Simulation summary

- LiTcO4·3H2O [#186]: r2SCAN+rVV10 bulk over shear modulus 1.63, longitudinal sound speed 4.42 km/s, transverse sound speed 2.56 km/s, mean sound speed 2.84 km/s, Debye temperature 403 K, minimum lattice thermal conductivity 1.2 W/(m K)
- perovskite SmMnO3: r2SCAN+U bulk over shear modulus 2.18, longitudinal sound speed 6.09 km/s, transverse sound speed 3.25 km/s, mean sound speed 3.63 km/s, Debye temperature 475 K, minimum lattice thermal conductivity 1.4 W/(m K)
- Ti6PtBi [Pm-3]: r²SCAN (remark: metallic, and in good metals electrons carry most of the heat) bulk over shear modulus 1.90, longitudinal sound speed 5.24 km/s, transverse sound speed 2.91 km/s, mean sound speed 3.24 km/s, Debye temperature 375 K, minimum lattice thermal conductivity 0.93 W/(m K)
- Cd2TeSe [#115]: r2SCAN+rVV10 bulk over shear modulus 3.47, longitudinal sound speed 3.41 km/s, transverse sound speed 1.55 km/s, mean sound speed 1.75 km/s, Debye temperature 165 K, minimum lattice thermal conductivity 0.36 W/(m K)